First-principles data

(101) surface of α-cristobalite SiO2 with 4.9 Q³ silanols/nm², loss peak (mostly the O-H stretch of weakly hydrogen-bonded OH bonded to Si; the lower in wavenumber of 2 such) in the infrared difference spectrum (after less before, reacting groups only, field normal to the surface, 20 cm-1 line width) of the step O-H* + HfCp2Me2 → O-Hf(C5H5)2Me* + CH4, 1.6 nm² cell by r2SCAN+rVV10 (remark: such values missed their lab check in r2SCAN+rVV10; the product may have lower forms) → band position (harmonic approximation) 3696 1/cm